According to DFT (PBE), trigonal C3Nb2Ta (P-3m1, No. 164) (uniaxial strain ∥ [0001]: +1.2%) has a strain averaged over the two transverse directions of -0.303 %. According to DFT (PBEsol), rhombohedral lithium nitrate (R-3c, No. 167) (uniaxial strain ∥ [11-20]: +0.5%) has a strain averaged over the two transverse directions of -0.108 %. At the DFT (PBE) level, rhombohedral CoPd (R-3m, No. 166) (uniaxial strain ∥ [0001]: +2.25%) shows a strain averaged over the two transverse directions of -0.487 %. According to DFT (PBEsol), tetragonal HfO8TiZr2 (P-42m, No. 111) (uniaxial strain ∥ [001]: -2%) has a strain averaged over the two transverse directions of 0.574 %.